Ta4SnAs5 (Cm)
functional: r2SCAN+rVV10
energy of formation: -0.47 eV/atom

FeCl2 (I-42d)
functional: r2SCAN+U+rVV10
energy of formation: -1.12 eV/atom
measured: FeCl2 (trigonal, R-3m): formation enthalpy = -342 kJ/mol

Ga2TiV5 (P42/mcm, no. 132)
functional: r2SCAN meta-GGA
energy of formation: -0.26 eV/atom

CaSc2Ni (P21/m)
functional: r2SCAN meta-GGA
energy of formation: -0.23 eV/atom